Simulation summary

Compound & Space group & Case & Functional & Remark & Result \\
\hline
monoclinic C16H12Se2 & P21 & - & TASK & - & calculated band gap 2.95 eV \\
cubic VBaO3 & Pm-3m & - & LAK & doubtful & magnetic moment 0.20 μB/atom \\
monoclinic Ti3B2O & C2/c & - & DFT (PBEsol) & - & bulk modulus 209 GPa \\
monoclinic NiCo2Ti3 & C2/c & -1.5% uniaxial strain along [001] & MACE-MPA-0 (machine-learned potential) & - & energy relative to the unstrained cell 1.679 meV/atom; uniaxial stress, positive in tension -2.623 GPa \\
orthorhombic Ga2Cu3Ag3 & Pmmm & on the lattice of Pd3Cu3Ga2 & DFT (PBEsol) & - & density of states within about 0.2 eV of the Fermi level 0.273 states/eV per atom \\
cubic ScFeLa2Se6 & Fm-3m & at 3 GPa & DFT (PBEsol) & - & volume 22.0 Å³/atom \\
tetragonal Cu5Ni4 & I4/mmm & - & DFT (PBEsol) & - & elastic constant C13 167.4 GPa; elastic constant C33 247.3 GPa; elastic constant C44 114.1 GPa; largest spin moment on one atom 0.123 μB; Poisson's ratio (Hill average) 0.330; longitudinal speed of sound in a polycrystal 5.595 km/s \\
triclinic Al2Sc2Li4Se3S5 & P1 & - & DFT (r2SCAN) & doubtful & electron effective mass 1.12 m_e \\